First-principles data

Formula; Symmetry; Functional; Electric field gradient (EFG) V_zz at strontium nuclei [×10²¹ V/m²]; EFG asymmetry (Sr); abs(C_Q) for Sr [MHz]; Highest ν_NQR(Sr) [MHz]; Electric field gradient (EFG) V_zz at silver nuclei [×10²¹ V/m²]; EFG asymmetry (Ag)
Ba₃Sr₂Ag; #71; DFT (r2SCAN); 1.82; 0.31; 13.4; 2.22; 1.64; 0.83